tantalum metal (Ta) (Im-3m), vacancy-trapped boron, B adjacent to 9 Ta | r²SCAN (remark: not checked against measurements) | binding energy of interstitial B to the vacancy (positive if they attract, without zero-point energy): 1.16 eV | binding energy of interstitial B to the vacancy (positive if they attract, with zero-point energy): 1.24 eV
Mo₃Al (Pm-3n), B at a vacancy trap on the Mo sublattice, B with 11 Mo and 1 Al neighbors, one Al leaving its site to form the antisite Al_Mo | RPBE on rescaled r²SCAN geometries (remark: not checked against measurements) | binding energy of interstitial B to the vacancy (positive if they attract, without zero-point energy): 2.87 eV | binding energy of interstitial B to the vacancy (positive if they attract, with zero-point energy from r2SCAN): 2.94 eV